crystal	case	functional	remark	rise of the departing fragment (at 14.42 fs) [Å]	rise of the departing fragment (at 26.81 fs) [Å]	rise of the departing fragment (at 43.08 fs) [Å]	rise of the departing fragment (at 60.53 fs) [Å]	rise of the departing fragment (at 78.53 fs) [Å]	rise of the departing fragment (at 101.16 fs) [Å]
rearranged form of bare monoclinic HfO2(001), then modified (O replaced by 2 Br: 0.9 per nm²)	recoil ejection of Hf from the surface, kick along the outward normal to the Hf atom, which has 5 Hf-O and 1 Hf-Br bonds to the surface and lies 1.92 Å below the highest atom, 1.06 nm² cell at 0 K, one trajectory after a recoil of 14.96 eV, the departing fragment being the kicked atoms with any ligands that hung on them, less any that have broken away	r2SCAN molecular dynamics	may be off, as the trajectory didn't conserve energy well	0.57	1.01	1.55	2.08	2.57	3.03